Task: estimate the r2SCAN meta-GGA result for Mg3Rh2Zn (Cmmm) (remark: elastically unstable).
Answer: second-order elastic constant C11 175 GPa, second-order elastic constant C12 32.9 GPa, second-order elastic constant C13 92.7 GPa, second-order elastic constant C22 163 GPa, second-order elastic constant C23 102 GPa and second-order elastic constant C33 125 GPa

Q: What does r2SCAN meta-GGA give for SrFe2Ga9 (P6/mmm)?
A: The free-carrier plasma energy without interband screening is 2.40 eV, the lowest principal unscreened plasma frequency is 2.23 eV, the lowest plasmon frequency is 14.29 eV, the solar absorptance of an opaque sample is 42 %, the VLT (10 nm film) is 10 % and the spectral extent of optical hyperbolicity is 0.00 eV.

Task: estimate the r2SCAN meta-GGA result for CrFe3Zr2 (P6_3/mmc, no. 194).
Answer: Cr quadrupolar coupling magnitude 7.74 MHz, highest nuclear quadrupole resonance frequency of chromium 3.87 MHz, zz component of the Fe electric-field-gradient tensor in its principal axis system -3.91 ×10²¹ V/m² and asymmetry parameter of the electric field gradient at Fe 0.05

Q: What does r²SCAN+rVV10 give for C26H14F4I2N6 (P-1, no. 2)?
A: The C 2p orbital occupancy per atom is 2.7, the band center ε_2p − E_VBM of occupied C states is -5.16 eV, the H 1s orbital occupancy per atom is 0.7, the band center ε_1s − E_VBM of occupied H states is -6.04 eV, the N 2p orbital occupancy per atom is 3.2 and the band center ε_2p − E_VBM of occupied N states is -4.86 eV.

Task: estimate the HSE06 hybrid DFT result for CoF6Si (R-3, no. 148).
Answer: theoretical direct band gap 5.31 eV

Task: estimate the r2SCAN meta-GGA result for La5Ag5Zn2 (C2/m).
Answer: d_NN(Ag–Zn) 2.65 Å, first-neighbor distance r(Ag–Ag) 3.03 Å, d_NN(La–Ag) 3.15 Å and d_NN(La–Zn) 3.20 Å

Q: What does r2SCAN meta-GGA give for CaLa5Zn6 (Cmmm)?
A: The Ca 3d projected DOS at the Fermi level (states/eV per Ca atom) is 0.50, the La 5d projected DOS at the Fermi level (states/eV per La atom) is 1.40, the La 4f projected DOS at the Fermi level (states/eV per La atom) is 0.15 and the Zn 3d projected DOS at the Fermi level (states/eV per Zn atom) is 0.016.

Task: estimate the r²SCAN + SOC result for F6HgIrTl (P-31c, no. 163).
Answer: valence-band spin-splitting energy 0.00 meV, linear spin-splitting coefficient for holes 0.00 eV Å, conduction-band spin splitting 0.00 meV and spin-splitting parameter α of the conduction band 0.00 eV Å